First-principles data

Ba2P2Se6 (No. 14) (calculated at 600 K) was studied in r2SCAN+rVV10, where its lattice thermal conductivity κL equals 0.58 W m⁻¹ K⁻¹, its phonon thermal conductivity of the isotopically pure crystal equals 0.58 W m⁻¹ K⁻¹, its phonon thermal conductivity κph in grains of size 100 nm equals 0.49 W m⁻¹ K⁻¹, its phonon thermal diffusivity Dph equals 0.41 mm²/s, its CV per unit volume equals 1.41 MJ/(m³ K) and its heat-capacity-weighted mean anharmonic linewidth relative to frequency (%) equals 5.4. Within r²SCAN, CaMn2P2 (No. 164) (calculated at 600 K) is found to have a lattice contribution to the thermal conductivity along a within one grain of size 100 nm of 3.7 W m⁻¹ K⁻¹, a phonon thermal conductivity in the b direction inside one 100 nm grain of 3.7 W m⁻¹ K⁻¹ and a c-axis κph within one 100 nm crystallite of 3.0 W m⁻¹ K⁻¹. Within r2SCAN with spin–orbit coupling, n-type carriers in Ge(TeO3)2 (No. 14) is found to have a maximum power factor divided by relaxation time at 300 K of 19 ×10¹⁰ W/(m K² s), a maximum power factor divided by relaxation time at 600 K of 28 ×10¹⁰ W/(m K² s) and a maximum power factor divided by relaxation time at 900 K of 33 ×10¹⁰ W/(m K² s). K4Na2SbAs (P-6m2) (at 300 K) was studied in r2SCAN+rVV10, where its frequency at 50% cumulative lattice thermal conductivity equals 36 cm⁻¹ and its frequency at 90% cumulative lattice thermal conductivity equals 94 cm⁻¹. Within r²SCAN, BaGa2O3S (No. 44) (remark: signs depend on the cell's orientation) is found to have an e15 component of the piezoelectric stress tensor of -0.01 C/m², an e24 component of the piezoelectric stress tensor of -0.17 C/m², an e31 component of the piezoelectric stress tensor of -0.32 C/m², an e32 component of the piezoelectric stress tensor of -0.06 C/m² and an e33 component of the piezoelectric stress tensor of 0.25 C/m². Within r²SCAN, Li4(OH)3Br (No. 11) is found to have a centre of the most intense infrared absorption band of 446 cm⁻¹, an IR intensity of the most intense mode of 734 km/mol, a combined IR intensity of all vibrational modes of 3799 km/mol and a highest infrared-active longitudinal optical mode frequency of 3783 cm⁻¹. AgGaGeSe4 (No. 82) was studied in r2SCAN with spin–orbit coupling, where its intrinsic Seebeck coefficient at 900 K with DOS scattering equals -846 μV/K. Within r²SCAN, SrBiO2(NO3) (No. 8) (remark: signs depend on the cell's orientation) is found to have a piezoelectric charge constant (d11) of -1.1 pC/N, a piezoelectric charge constant (d12) of 0.1 pC/N, a piezoelectric charge constant (d13) of 1.5 pC/N, a piezoelectric charge constant (d15) of -2.5 pC/N, a piezoelectric charge constant (d24) of 1.5 pC/N and a piezoelectric charge constant (d26) of -2.3 pC/N. Within r²SCAN, PbAl2Si2O8 (C2/c) is found to have a centre of the most intense infrared absorption band of 925 cm⁻¹, an IR intensity of the most intense mode of 1343 km/mol, a combined IR intensity of all vibrational modes of 9529 km/mol and a highest infrared-active longitudinal optical mode frequency of 1151 cm⁻¹. Within r²SCAN, BaTe2O6 (No. 63) (calculated at 600 K) is found to have a frequency at 50% cumulative lattice thermal conductivity of 132 cm⁻¹ and a frequency at 90% cumulative lattice thermal conductivity of 512 cm⁻¹. Within r²SCAN, Yb2MgSi2 (No. 127) is found to have a minimum Si–Si interatomic distance of 2.37 Å, a shortest Mg–Si bond length of 2.86 Å and a shortest Yb–Si bond length of 2.98 Å. Within HSE06 with spin–orbit coupling, holes in wadsleyite (Mg2SiO4) is found to have a thermopower at 900 K for a doping level of 1e+18 cm⁻³ of 768 μV/K, a thermopower at 900 K for a doping level of 1e+19 cm⁻³ of 569 μV/K, a thermopower at 900 K for a doping level of 1e+20 cm⁻³ of 371 μV/K and a thermopower at 900 K for a doping level of 1e+21 cm⁻³ of 171 μV/K. L21 Co2FeGa was studied in r²SCAN, where its average on-site force constant of Co equals 182 N/m, its average on-site force constant of Fe equals 178 N/m and its average on-site force constant of Ga equals 177 N/m. Holes in InTaO4 (No. 65) was studied in HSE06 with spin–orbit coupling, where its (S²σ/τ)_max at T = 300 K subject to abs(S) ≥ 100 μV/K equals 5.6 ×10¹⁰ W/(m K² s). Within r2SCAN+rVV10, Cu2WTe4 (P-42m) (at 300 K) is found to have a median free path of the heat carriers of 53 nm, a median group velocity vg of the heat carriers of 1.5 km/s and a median τ of heat-carrying phonons of 31 ps. NiIr2 (No. 71) was studied in r²SCAN, where its plasma frequency ωp equals 6.3 eV, its RMS Fermi speed equals 0.45 ×10⁶ m/s, its electronic density of states N(EF) for both spin directions equals 0.99 per eV per atom, its EPC constant λ equals 0.37, its transport EPC parameter equals 0.39 and its energy below which phonons contribute 50% of the transport coupling constant λtr equals 19 meV.